First-principles data

According to r²SCAN molecular dynamics, one impact of a neutral 50 eV Ar atom on H/Si(100)-(2×1) (two H per dimer, one on each atom) (incident at 55° from the normal, on a line that passes 1.07 Å from H 1.4 Å above the top and 1.85 Å from Si at the top, slab at 0 K, depths below the host's highest atom, negative above it) (remark: one trajectory, not a mean) has a distance between the projectile and the closest atom at time 0.8 fs of 2.99 angstrom, a distance between the projectile and the closest atom at time 5 fs of 2.40 angstrom, a distance between the projectile and the closest atom at time 9.2 fs of 1.91 angstrom, a distance between the projectile and the closest atom at time 13.5 fs of 1.68 angstrom, a distance between the projectile and the closest atom at time 18.2 fs of 2.06 angstrom and a distance between the projectile and the closest atom at time 23.1 fs of 2.09 angstrom.